DFT results

According to r2SCAN, CmPdCuSi2 [#119] has a formation energy from the elements of -0.73 eV per atom.

According to r²SCAN+rVV10 shifted to the HSE06 gap, C12H40As2Mn3N8S8 [#2] has a n∞ of 1.86, an ε∞ of 3.46, an index of refraction n for 589 nm light of 1.92, a static electronic birefringence of 0.056, a birefringence at 589 nm of 0.079 and a photon energy at which the direct absorption coefficient reaches 1 μm⁻¹ of 3.06 eV.

According to r2SCAN, Sr8MgIn2 [#71] has a cell volume per atom of 41.9 Å³ per atom.

According to r²SCAN+rVV10, CsAu2PSe4 [I222] has an average Bader charge of Cs of 0.81 e, an average Bader charge of Au of -0.01 e, an average Bader charge of P of 0.50 e and an average Bader charge of Se of -0.32 e.